First-principles data

## Ni5Al3 [Cmmm, no. 65], 0.2 at.% off stoichiometry on the Ni-rich side, lattice constants a < b
PBEsol + transition-state theory with r2SCAN vibrations results
remark: the same calculation in r2SCAN missed its lab check on diffusion in compounds; a lower path may exist
activation energy for net-transport (non-tracer) diffusion of Al along the c axis at 300 °C: 2.61 eV
base-10 logarithm of the net-transport diffusion coefficient of aluminum along [001], as distinct from its tracer value, in cm²/s at 100 °C: -37.5
base-10 logarithm of the net-transport diffusion coefficient of aluminum along [001], as distinct from its tracer value, in cm²/s at 300 °C: -25.2
base-10 logarithm of the net-transport diffusion coefficient of aluminum along [001], as distinct from its tracer value, in cm²/s at 400 °C: -21.8

## reaction MoCp2* + O* → Mo(Cp)* + cyclo[CH(O)CHCHCHCH]* on Mo(111)
optB88-vdW//rev-vdW-DF2 results
remark: the same calculation in rev-vdW-DF2 missed its lab check; only an estimate, as no saddle converged
reaction barrier referenced to the separately adsorbed reactants: 2.09 eV

## gaseous IrHCl⁻, triplet, anion of: chlorohydridoiridium
PBE0-D3(BJ)//ωB97X-D3(BJ) results
remark: the singlet is spin-contaminated, so the true gap is probably about twice this
singlet energy relative to the triplet (without ZPE): 0.38 eV

## arsenic-doped germanium (Fd-3m) with a substitutional dopant concentration of 2.0×10²⁰ cm⁻³ (0.463 at.%), neutral dopants on a regular lattice, r2SCAN cell of the dopant-free crystal, SOC off, L valley used for the CBM
LAK on r2SCAN geometries results
remark: not checked against measurements; the sampled k-points may miss some valleys
E_F − E_CBM of the pure host at equal electron concentration with a homogeneous compensating background charge: 0.194 eV

## SiH2(NMe2)2 adsorbed on bare NiAl(110), molecular adsorbate, areal density 1.08 nm⁻²
r2SCAN+rVV10 results
shortest Si(adsorbate)-Ni(surface) bond length: 2.27 Å
shortest N(adsorbate)-Al(surface) bond length: 2.16 Å
shortest H(adsorbate)-Ni(surface) bond length: 1.54 Å
largest Δd(Si-H) on adsorption: 0.217 Å
largest Δd(Si-N) on adsorption: 0.111 Å
largest Δd(C-N) on adsorption: 0.029 Å

## bare Cu(111), ordered monolayer of the thiol C12H26S (R-SH → RS* + ½ H2, R = dodecyl), 5.21 molecules per nm², 2 per cell
optB88-vdW on rev-vdW-DF2 geometries results
remark: this kind of calculation missed its lab check; without the metal adatoms that real thiolates bind; such changes were mostly too negative; noisy by about 0.05 eV
change in work function after coating (Δφ): -1.33 eV

## surface-bound SiF on the (111) facet of platinum, surface cell area 1.29 nm²
RPBE//rev-vdW-DF2 results
remark: the surface itself rearranges; may be far too high, as forms that rebuild the surface were set aside
average formation energy per adsorbate at a coverage of 7.8 nm⁻², relative to gas-phase HF, SiH4 and H2: -2.51 eV

## amorphous In-Ga oxide (In:Ga = 3:1), O atom (bonded to 4 In; 3.23 Å from the defect) at interstitial H (charge +1; as a hydroxyl; nearest metals Ga at 2.4 Å, In at 2.5 Å, Ga at 2.5 Å, In at 2.6 Å and In at 3.3 Å)
DFT-r2SCAN results
remark: not checked against measurements; a learned potential made the glass; without the cell's charged background, about 0.2 eV higher per unit of positive charge; with the core hole its sign may differ
ΔE_B(O 1s, initial state) with respect to the pristine-film O average: -0.09 eV
defect-induced initial-state shift in the O 1s binding energy of the same atom: 0.00 eV

## amorphous InGaZnO4 of low density (5.53 g/cm³), O atom (neighbours Ga at 1.86 Å (which has 4 O), Zn at 1.94 Å (4 O), Zn at 2.06 Å (4 O), Zn at 2.09 Å (5 O); 2.32 Å from the defect) at an O vacancy (charge +2; the missing O was bonded to 1 In and 3 Zn; nearest metals Zn at 2.1 Å, In at 2.2 Å, Zn at 2.7 Å, Zn at 2.8 Å and Ga at 3.3 Å)
HSE06 on r2SCAN geometries results
remark: such values missed their lab check; a learned potential made the glass
oxygen-17 quadrupolar coupling C_Q: -3.15 MHz
asymmetry parameter of the nuclear quadrupole interaction: 0.64

## SiI on Si-terminated hexagonal MoSi2(10-11)
RPBE//rev-vdW-DF2 results
remark: the same calculation in rev-vdW-DF2 missed its lab check
energy of formation from SiH4(g), HI(g) and H2(g): -1.27 eV

## Al_3 on single-layer MoS2, no reaction with the surface
r2SCAN+rVV10 results
remark: this method missed its lab check; the heaped form may be barely stable, or a saddle
energy of the heaped or upright form less the flat-lying form: 0.28 eV

## a-InGaZnO (In:Ga:Zn = 10:1:1), O atom (bonded to 3 In and 1 Ga; 3.04 Å from the defect) at an O vacancy (charge 0; the missing O was bonded to 4 In; nearest metals In at 1.7 Å, In at 2.3 Å, In at 2.6 Å, In at 2.7 Å and Ga at 3.4 Å)
DFT-r2SCAN results
remark: such values missed their lab check; a learned potential made the glass; it may ionize in a larger cell
oxygen-17 quadrupolar coupling C_Q: -2.89 MHz
asymmetry parameter of the nuclear quadrupole interaction: 0.81